crystal, symmetry, system, functional, remark, surface energy [J/m²]
SrIn2I4, #12, "(100)-oriented surface, 18.2 Å film", DFT (LDA), doubtful: it includes the strain energy of another functional's geometry, 0.1
Y2CS, #194, "(11-20)-oriented surface, 9.2 Å film", DFT (LDA), doubtful: it includes the strain energy of another functional's geometry, 1.8
Sc4PtNi3, #166, "(11-20)-oriented surface, 4.5 Å film", DFT-HSE06, doubtful: it includes the strain energy of another functional's geometry, 1.3
V4Fe5Al, #123, "(110)-oriented surface, 8.0 Å film", DFT-PBEsol, -, 2.7
Ba2AuCu, #160, "(11-20)-oriented surface, 6.8 Å film", DFT-HSE06, doubtful: it includes the strain energy of another functional's geometry, 0.5
SrTiIr, P4/nmm, "(100) surface, 10.7 Å film", SCAN+rVV10, doubtful: it includes the strain energy of another functional's geometry, 1.4
Ta3NbMo2, #123, "(110)-oriented surface, 4.5 Å film", r2SCAN+SOC, doubtful: it includes the strain energy of another functional's geometry, 2.7
Ag4Cu, #129, "(001)-oriented surface, 19.1 Å film", DFT-r2SCAN, -, 1.0
Ba3Al2Ge2, #71, "(100)-oriented surface, 6.5 Å film", SevenNet-0 (machine-learned potential), -, 0.5
Cs2TaBr6, P-3m1, "(0001) surface, 18.8 Å film", DFT-r2SCAN, -, 0.1
ZrPd2Cu, Pmmn, "(100) surface, 9.1 Å film", DFT (LDA), doubtful: it includes the strain energy of another functional's geometry, 1.9
VAu3, #129, "(110)-oriented surface, 4.4 Å film", DFT-r2SCAN, -, 1.2